First-principles data

At the HISS level, the (11-20) surface of CaAg2S2 (space group P-3m1) (4.1 Å film) shows an ionization energy of 5.56 eV.

At the DFT (r2SCAN) level, a scandium-for-copper substitution in CaCu2O3 (space group Pmmn, orthorhombic) (25% Sc) shows a lattice constant a of 4.125 Å, a lattice constant c of 3.499 Å, a mean distance from the doped site to its 4 nearest neighbours of 2.064 Å and a change in volume per atom of 3.570 %.

According to DFT (r2SCAN), Sc6FeZn5(0 0 1) (space group Immm, orthorhombic) (6.9 Å film) has a work function of 3.84 eV.

According to r2SCAN+D3(BJ), a sheet of VSe2 (space group Cmce) (4 layers) has a largest spin moment on one atom of 1.107 μB.

At the r2SCAN+rVV10 level, an iodine-for-sulfur substitution (site 1 of 4) in 8H-zinc sulfide (1 in 32) (remark: doubtful: the moment doesn't fit the electron count, so bands are partly filled on this k-mesh) shows a net spin moment of the cell of 0.778 μB and a largest spin moment on one atom of 0.050 μB.

According to MS-B86bl, B11 TiAu(1 0 0) (8.3 Å film) has a density of states within about 0.2 eV of the Fermi level of 0.982 states/eV per atom.

At the DFT (r2SCAN) level, a tin-for-gallium substitution (next to 8 Ga and 4 Mg) in MgGa6Al (space group P4/mmm, tetragonal) (4.17% Sn) shows a lattice constant a of 4.140 Å, a lattice constant c of 8.314 Å, a mean distance from the doped site to its 12 nearest neighbours of 3.026 Å and a change in volume per atom of 1.723 %.

According to evGW0@PBEsol, WMoS3Se (space group Cm, monoclinic) has a calculated band gap of 1.28 eV.

At the r2SCAN+SOC level, neutral ruthenium on the lanthanum site in SrLaRu2Si2 (space group P4mm, tetragonal) (24-atom cell, from the pure elements) shows a formation energy of 4.02 eV.

According to hybrid DFT (HSE06), RuAgO4 (space group C2/c) has a density of states within about 0.4 eV of the Fermi level of 0.255 states/eV per atom.

At the DFT-PBEsol level, an antimony-for-iridium substitution in IrCuAl2 (space group Cmme, orthorhombic) (1 in 8) shows a density of states within about 0.4 eV of the Fermi level of 0.295 states/eV per atom.

According to PBE0@PBE, Rb2Sn2O3 (space group R-3m) has a calculated widest gap near the Fermi level of 2.416 eV and a calculated gap between filled and empty levels of 2.416 eV.